Computed values

* tetragonal GaGe in I$\bar{4}$m2: r²SCAN+SOC density of states N(E) averaged over approximately E$_F$ ± 0.2 eV 0.424 states/eV per atom, mean Fermi velocity ⟨v$_F$⟩ 11.66 10⁵ m/s
* cubic RuW$_7$ in Im$\bar{3}$m, +1.6% [111] uniaxial strain: r2SCAN density of states N(E) averaged over approximately E$_F$ ± 0.2 eV 0.655 states/eV per atom, strain-induced change in total energy 4.355 meV/atom, σ (uniaxial, tension positive) 5.702 GPa